formula  space group  functional  result
CsLuMnS3  Cmcm  r2SCAN+rVV10  abs(CQ) for Lu 785 MHz; position of the highest-frequency peak in the lutetium NQR spectrum 163 MHz; principal component of the electric field gradient at the manganese site -3.95 ×10²¹ V/m²; η of the EFG at Mn 0.33; abs(CQ) for Mn 31.5 MHz; position of the highest-frequency peak in the manganese NQR spectrum 9.27 MHz
LaMgZn2Ga2  P-3m1  DFT-r2SCAN  abs(CQ) for Mg 1.69 MHz; position of the highest-frequency peak in the magnesium NQR spectrum 0.506 MHz; principal component of the electric field gradient at the zinc site 4.84 ×10²¹ V/m²; η of the EFG at Zn 0.00; abs(CQ) for Zn 14.3 MHz; position of the highest-frequency peak in the zinc NQR spectrum 4.28 MHz
MgNiPt6  P4/mmm  DFT-r2SCAN  abs(CQ) for Ni 35.8 MHz; position of the highest-frequency peak in the nickel NQR spectrum 18.0 MHz
phase III KNO3  -  DFT-r2SCAN  abs(CQ) for N 0.024 MHz; position of the highest-frequency peak in the nitrogen NQR spectrum 0.018 MHz; principal component of the electric field gradient at the oxygen site 21.6 ×10²¹ V/m²; η of the EFG at O 0.85; abs(CQ) for O 13.4 MHz; position of the highest-frequency peak in the oxygen NQR spectrum 3.63 MHz
RbCuMnSe2  I-4m2  DFT-r2SCAN  abs(CQ) for Cu 1.60 MHz; position of the highest-frequency peak in the copper NQR spectrum 0.801 MHz; principal component of the electric field gradient at the manganese site 1.04 ×10²¹ V/m²; η of the EFG at Mn 0.00; abs(CQ) for Mn 8.32 MHz; position of the highest-frequency peak in the manganese NQR spectrum 2.50 MHz
Ac(SeO3)Cl  Pnma  DFT-r2SCAN  abs(CQ) for Cl 6.00 MHz; position of the highest-frequency peak in the chlorine NQR spectrum 3.07 MHz
LaFeNi3Cu  P-6m2  DFT-r2SCAN  abs(CQ) for Cu 24.1 MHz; position of the highest-frequency peak in the copper NQR spectrum 12.1 MHz
K2Li2ThS4  C2/m  DFT-r2SCAN  abs(CQ) for Li 0.039 MHz; position of the highest-frequency peak in the lithium NQR spectrum 0.022 MHz; principal component of the electric field gradient at the thorium site 18.6 ×10²¹ V/m²; η of the EFG at Th 0.01; abs(CQ) for Th 1399 MHz; position of the highest-frequency peak in the thorium NQR spectrum 420 MHz